Simulation summary

r2SCAN gives Ba2CePaO6 (Fm-3m) an electrons per atom (filled shells, Ba 5p) of 5.9, a band centre from the valence band top (filled shells, Ba 5p) of -15.70 eV, an electrons per atom (filled shells, Ce 5d) of 1.3, a band centre from the valence band top (filled shells, Ce 5d) of -6.08 eV, an electrons per atom (filled shells, Ce 4f) of 1.3 and a band centre from the valence band top (filled shells, Ce 4f) of -0.83 eV.

r2SCAN predicts that La₂MgIn₅ (I4/mmm, No. 139) has a quadrupole coupling size (Mg) of 3.43 MHz and a highest NQR line (Mg) of 1.03 MHz.

r²SCAN+rVV10 shifted to the HSE06 gap predicts that Ga₂Se₅ (I4/m, No. 87) has a calculated onset above band gap of 0.07 eV, an onset of direct absorption at 10 per μm of 2.68 eV, a direct absorption at 589 nm of 0.00 per μm and an efficiency of an ideal solar cell 0.5 μm thick by direct absorption of 14.5 %.

r2SCAN gives BaScV2O8 (P-3m1) a Curie temperature of 84 K, a mean field temperature of 129 K, a Curie Weiss temperature of 128 K and a magnon bandwidth of 708 meV.

r²SCAN+rVV10 gives AuTcBr₆ (C2/m, No. 12) a volume of 28.4 Å³/atom.

r2SCAN predicts that YAu₂(SO₄)₄ (C2/m, No. 12) has an energy above hull of 16 meV/atom, a cohesive energy of 4.40 eV/atom, a density of 4.51 g/cm³ and a formation energy with spin-orbit coupling of -1.436 eV/atom.

r²SCAN+rVV10 gives TiVTe4 (C2/m) a states at the Fermi level of 0.46 per eV per atom.

r2SCAN gives MnFe₄Ga (P-1, No. 2) an elastic constant (C44) of 118 GPa, an elastic constant (C55) of 93.4 GPa, an elastic constant (C66) of 89.3 GPa, an elastic constant (C14) of 13.7 GPa, an elastic constant (C15) of 45.4 GPa and an elastic constant (C16) of -33.1 GPa.

r²SCAN+rVV10 gives Ba₄Bi₅As₂ (P2/m, No. 10) a wavelength (dip in reflectance) of 390 nm and a reflectance (dip in reflectance) of 38 %.

r2SCAN predicts that Ca₃Ag₄Sn₇ (C2/m, No. 12) has an electrons per atom (filled shells, Ag 4d) of 9.8, a band centre from the Fermi level (filled shells, Ag 4d) of -5.33 eV, an electrons per atom (filled shells, Sn 5s) of 1.6, a band centre from the Fermi level (filled shells, Sn 5s) of -7.32 eV, an electrons per atom (filled shells, Sn 5p) of 3.1 and a band centre from the Fermi level (filled shells, Sn 5p) of -2.94 eV.

r2SCAN gives Sr₂Pd(OH)₈ (P2₁/c, No. 14) an electron density of states mass of 6.3 m_e, an effective density of conduction states at 300 K of 3.9e+20 per cm³, a distance to the next conduction band of 0.00 eV, a hole mass of 13 m_e, a hole density of states mass of 17 m_e and an effective density of valence states at 300 K of 1.7e+21 per cm³.

r²SCAN+rVV10 predicts that CsCu₂IBrCl (P2₁/m, No. 11) has a volume of 28.4 Å³/atom.